Computed values

Crystal  Space group  System  Method  Remark  Surface energy [J/m2]
Zr₅VRu₄  #123  (110)-oriented surface, 9.1 Å film  GGA-PBEsol  doubtful  2.16